HfZrO4 (Cmmm) by MACE-MPA-0+D3(BJ) (machine-learned potential) → energy per atom referenced to the C2/m structure -3.74 meV/atom
tantalum pentoxide (I4/mmm, #139) by MS2 (remark: doubtful: it includes the strain energy of another functional's geometry) → energy per atom referenced to the C2/m structure 132.5 meV/atom